Task: estimate the vdW-DF3-opt2 result for red copper oxide (Cu2O) in #227.
Answer: computed minimum direct band gap 1.111 eV
Experiment gives Cu2O (Pn-3m) a band gap of 2.17 eV (0 K, direct).

Q: What does HISS give for ZrZnGa2 in #123 (at 1.5 GPa)?
A: The cell volume per atom is 16.3 Å³/atom.

Q: What does r2SCAN give for Na2BiInSe4 in #10?
A: The unit cell dimension a is 7.121 angstrom, the b lattice parameter is 4.097 angstrom, the c-axis length is 7.400 angstrom, the theoretical density is 5.565 g cm⁻³, the average nearest-neighbor distance is 2.879 angstrom and the angle between the a and c axes of the conventional cell is 108.6 °.

Task: estimate the PET-OMat-S (machine-learned potential) result for GaAl4As4Bi in #119.
Answer: Hill shear modulus 34.39 GPa, Young's modulus (Voigt–Reuss–Hill average) 85.85 GPa, elastic stiffness constant C11 107.1 GPa, elastic stiffness constant C12 22.29 GPa, elastic stiffness constant C13 41.04 GPa and elastic stiffness constant C33 88.83 GPa

Task: estimate the r2SCAN result for ordered Sn0.125Si0.875 in #8 (+0.8% isotropic strain within the (001) plane).
Answer: lowest optical-branch frequency at the BZ center (negative for an imaginary mode) 79.09 cm⁻¹

Task: estimate the r2SCAN+D3(BJ) result for Bi3SbS3Te3 in #6 (remark: doubtful).
Answer: hole effective mass (harmonic mean over directions) 0.401 mₑ

Q: What does r2SCAN give for LiAgGa2Te4 in #121 (remark: without LO-TO splitting)?
A: The ω_max(Γ) is 343 cm⁻¹.

Q: What does PET-OMAD-S (machine-learned potential) give for V2MoAl in P42/mmc?
A: The Hill shear modulus is 72.27 GPa, the Young's modulus (Voigt–Reuss–Hill average) is 190.8 GPa, the elastic stiffness constant C11 is 286.6 GPa, the elastic stiffness constant C12 is 106.8 GPa, the elastic stiffness constant C13 is 130.7 GPa and the elastic stiffness constant C33 is 279.8 GPa.